Calculated properties

W (110), bare, reaction AlCl3 → AlCl2* + Cl* at a full inhibitor layer of aniline (bound by aniline → C6H6N* + ½ H2; 2.0 per nm²), 1.48 nm² surface unit cell, gas-phase pressure of 10 Pa / transition-state theory on rev-vdW-DF2//r2SCAN+rVV10 (remark: not checked against measurements; the product can fall back, so it assumes a further step that takes 1 s; with estimated vibrations) / log10 of the site-normalised net rate (s⁻¹) at 150 °C, parallel reactions not considered 1.7 / log10 of the site-normalised net rate (s⁻¹) at 250 °C, parallel reactions not considered 1.3 / log10 of the site-normalised net rate (s⁻¹) at 350 °C, parallel reactions not considered 1.1